crystal; system; theory; remark; initial-state oxygen 1s core-electron binding energy minus its mean value in the film without defects [eV]; initial-state ΔBE(O 1s) vs. the same atom without the defect [eV]
amorphous indium gallium zinc oxide with an atomic ratio of In:Ga:Zn = 4:2:3; "O atom (bonded to 2 In and 1 Ga; 2.87 Å from the defect) at an O vacancy holding one H (charge +1; as H on metal; the missing O was bonded to 3 In; nearest metals In at 2.0 Å, In at 2.2 Å, In at 2.2 Å, Ga at 3.0 Å and Zn at 3.1 Å)"; r2SCAN; "not checked against measurements; a learned potential made the glass; without the cell's charged background, about 0.2 eV higher per unit of positive charge; with the core hole its sign may differ"; -0.32; 0.08